Calculated properties

r2SCAN run on Pb₂Sn₂MgCdTe₆ in C2 finished: V/N = 31.6 A^3/atom
SevenNet-0 (machine-learned potential) run on Ru₂CoNiAl₄ in P4/mmm, P4/mmm ordering, 33% unlike pairs finished: V/N = 12.7 A^3/atom
PBEsol run on Ta₅Mn in Cmmm, -4.5% equibiaxial strain in (001), other strain components zero finished: density of states within about 0.2 eV of the Fermi energy = 0.877 states/eV per atom, strain energy = 113.1 meV/atom, average in-plane normal stress (+ tensile, − compressive) = -27.05 GPa
HSE06 run on Ca₂Ni₂O₅ in P4/mmm, +2.4% (110) biaxial strain (remark: doubtful) finished: calculated electronic band gap = 0.81 eV
PBEsol run on PtNiCu₃Al₅ in P4mm finished: V/N = 12.9 A^3/atom
BEEF-vdW run on Au₃Sn in Pmmn finished: ΔE_f = -0.06 eV/atom
PBEsol run on UTl3 in Pm-3m finished: calculated electronic band gap = 0.00 eV; vs expt.: band gap = 0 eV (AuCu3 type, metallic, no gap)
r2SCAN+D3(BJ) run on In₂IBr in C2/m (remark: doubtful: it relaxed to a cell whose proportions differ from the given one's by over 8%) finished: V/N = 39.5 A^3/atom
r2SCAN run on Mg₄CuO₅ in I4/m finished: net magnetic moment μ = 0.10 Bohr magnetons per atom
GLLB-SC run on CTe₂ in Pbcn, pressurized to 1.5 GPa finished: effective mass of electrons = 0.49 m_e
PET-OMat-S (machine-learned potential) run on Nb₂MoN₃ in I4/mmm finished: ΔE_f = -0.66 eV/atom
PBEsol run on NaScAg2Cl6 in R3, at 3 GPa (remark: doubtful) finished: effective mass of electrons = 2.51 m_e
r2SCAN+rVV10 run on monoclinic benzene (C₆H₆), pressurized to 3 GPa finished: effective mass of electrons = 1.10 m_e
HSEsol run on Ru₅Mo₃ in P4/mmm finished: V/N = 14.2 A^3/atom
EAM (force field) run on Co2Cu3Au3 in P2/m finished: lowest zone-center optical phonon frequency (negative if imaginary) = 42.89 cm^-1
PBEsol run on EuCuSH in P4/nmm finished: ρ = 7.053 g/cc, mean nearest-neighbour distance = 2.366 angstrom, lattice constant a = 3.781 angstrom, cell parameter along the c axis = 8.187 angstrom, average distance from the H site to its 8 nearest neighbors = 2.509 angstrom
r2SCAN+SOC run on Nb₃B₂ in P4/mbm finished: density of states within about 0.2 eV of the Fermi energy = 0.269 states/eV per atom
OFR2 run on Sc₂Ta₂BC₂ in P1, constrained to the Sc₂Mo₂BC₂ lattice finished: density of states within about 0.4 eV of the Fermi energy = 0.450 states/eV per atom
PET-MAD-S 1.6 (machine-learned potential) run on Ba₃NaMg₄ in P4/mmm finished: V/N = 38.7 A^3/atom
r2SCAN+D3(BJ) run on CCl₃F₃Si in C2/m, pressurized to 2 GPa (remark: without LO-TO splitting) finished: maximum zone-center phonon frequency (no LO-TO splitting) = 1211 cm^-1
PBEsol run on W3NP in I4/mcm finished: V/N = 13.0 A^3/atom
PBEsol run on NaPrRuH₆ in P4₂/mmc finished: calculated electronic band gap = 0.00 eV
PBEsol run on Na3AsS4 in Pmn21 finished: ΔE_f = -0.71 eV/atom
PBEsol run on Ga₅AsSe₄ in Immm finished: ΔE_f = -0.35 eV/atom